DFT results

Q: What does HSE06 give for CsRbThBaS4 in P2/m?
A: The calculated electronic band gap is 3.12 eV.

Q: What does LDA give for Au2 Sc1 Ti1 in Pmma, #51?
A: The calculated electronic band gap is 0.00 eV.

Task: estimate the LDA result for ordered Ge0.25Si0.75 in P-6m2, #187 ((0001) biaxial strain, ε = -3%) (remark: doubtful: the gap is so narrow that the bands may be crossed or inverted).
Answer: calculated electronic band gap 0.12 eV

Q: What does DD-r2SCANH+SOC give for Ba1 I1 Lu1 O6 in P312, #149 ((0001) biaxial strain, ε = +1%)?
A: The calculated electronic band gap is 5.88 eV.